Calculated properties

1. ordered Mg0.75Cd0.25Te in No. 215, substitutional S on the Te site, ordered compound, μi set to the pure elements: r²SCAN+rVV10 with HSE06 band edges (remark: not checked against measurements) formation energy for EF in the middle of the band gap -0.78 eV, favoured charge state with the Fermi energy at the middle of the band gap 0.00 e
2. O-precovered (14.5 atoms/nm²) Si termination of tetragonal MoSi2(112) with one I adatom added, slab cell with a surface area of 1.24 nm²: r²SCAN+rVV10//rev-vdW-DF2 (remark: the same calculation in rev-vdW-DF2 missed its lab check on clean surfaces; the surface itself rearranges; the layer rearranges into a lower form than its reference; the layer has a lower arrangement that the search missed; may include a further rebuilding of the surface) E_ads (negative if bound) -4.03 eV, adsorption energy difference from the bare surface (positive if weaker) -1.24 eV
3. wet-etch step in which aqueous F⁻ breaks the Al-O bond of the Al2O3 cluster model AlCl2(H2O)-OAl(OH)2(H2O), 3 added explicit waters, c(etchant) = 1 mol/L, via initial addition of the new group to the metal: r²SCAN-D4/SMD//B3LYP-D4 (remark: this method missed its lab check; the change with temperature is unreliable; the metal has fewer neighbors than in many solids, so may react far more easily than its film; the metal may hold too few waters; ωB97M-V's barriers on metals are below measured ones; forms with a further bridge, which can be much lower, were left out) common logarithm of the transition-state theory (TST) rate per bond per second in 1 molar etchant at 80 °C 6.1
4. cubic Y2O3 in Ia-3, N on O's site next to a vacancy of O, charge +2, spin 1/2, about C1 symmetry, nucleus: O with 4 Y at 2.24 to 2.34 Å, 2.89 Å from the atom with the most spin: PBEsol on HSE06 geometries ¹⁷O Fermi contact term -5.13 MHz, uniaxial hyperfine constant b of the oxygen-17 nucleus (A∥ = a + 2b) -8.81 MHz, ¹⁷O NQCC 1.01 MHz, Voronoi spin population of the atom 0.056 electrons